First-principles data

Calculations on the band of the O-H stretch of weakly hydrogen-bonded OH bonded to Si (the lower in wavenumber of 2 such; one mode per cell) at the reacting site after the step O-SiMe3* + [AlMe2(OiPr)]2 → O-Al2Me3(OiPr)2* + SiMe4 (earlier: SiMe3(NMe2) binds at O-H and loses NMe2 as HNMe2) on α-cristobalite SiO2(101) with 4.9 single silanols per nm² (1.6 nm² cell) with DFT-PBEsol (remark: such values missed their lab check in r2SCAN+rVV10; the product may have lower forms) yield a ν̃_harm of 3523 cm-1.